Calculated properties

Within rev-vdW-DF2, the band of the Si-O stretch of OH bonded to Si (mixed with the bend of OH bonded to Si; motion of the slab's own bonds; 8 modes per cell) at the reacting site before the step O-H* + HfBr4 → O-HfBr3* + HBr on Q³ α-cristobalite SiO<sub>2</sub>(101) surface (4.9 SiOH nm⁻²) (slab model with a cell area of 1.6 nm²) (remark: not checked against measurements) is found to have an IR intensity per cell from the dynamic dipole normal to the surface of 530 km/mol.
Within rev-vdW-DF2, the band of the bend of CH bonded to three Si (2 modes per cell) at the reacting site before the step Cl* + H* → HCl(g) (at neighbouring atoms of two dimers in one row (Si-Cl and C-H)) on otherwise adsorbate-free Si(001)(2×1) (slab model with a cell area of 2.4 nm²) (remark: not checked against measurements) is found to have an IR intensity per cell from the dynamic dipole normal to the surface of 0.3 km/mol.